Calculated properties

Q: What does r2SCAN give for Si substituting for Al at the Σ3 (111)[1-10] symmetric tilt grain boundary in NiAl with the CsCl structure (preferred segregation site, areal solute density 1/0.57 nm⁻²)?
A: The shortest Si-Ni distance from the solute is 2.33 Å, the shortest Si-Al distance from the solute is 2.88 Å, the Bader charge of the Si solute is 0.25 e and the Voronoi volume of the Si solute is 12.0 Å³.